At the ωB97X-D3(BJ) level, gaseous Hf(NMe2)3(OiPr)⁻ (doublet, anion of: tris(dimethylamido)(isopropoxo)hafnium) (remark: the ion is at best metastable) shows a max. bond angle N-Hf-O of 159 deg.